Compound; Symmetry; Theory; Formation enthalpy [eV atom⁻¹]
orthorhombic BeNiSi; #62; r2SCAN meta-GGA; -0.29